DFT results

At the DFT-HSE06 level, a Li dopant on a Ga site in β-Ga2O3 (charge -1, spin 1/2, on the Ga site with 4 O at a mean 1.84 Å, about Cs symmetry, nucleus: Ga with 6 O at 1.93 to 2.10 Å, 2.01 Å from the atom with the most spin, mean of 2 alike) (remark: the isotropic part lacks core polarization) shows a ⁶⁹Ga principal hyperfine coupling constant (smallest in magnitude) of -66.5 MHz, a gallium-69 hyperfine parameter along the principal axis of second-strongest coupling of -66.7 MHz and a gallium-69 hyperfine parameter along the principal axis of strongest coupling of -69.3 MHz.
According to DFT-HSE06, a Fe dopant on a Ga site paired with a B dopant on a Ga site in gallium nitride (GaN) (charge +1, spin 3, about C1 symmetry, nucleus: Ga with 4 N at 1.93 to 1.95 Å, 5.5 Å from the atom with the most spin) (remark: a state with opposed spins is lower; not HSE06's ground state; the isotropic part lacks core polarization) has a ⁶⁹Ga principal hyperfine coupling constant (smallest in magnitude) of -16.1 MHz, a gallium-69 hyperfine parameter along the principal axis of second-strongest coupling of -16.2 MHz and a gallium-69 hyperfine parameter along the principal axis of strongest coupling of -16.5 MHz.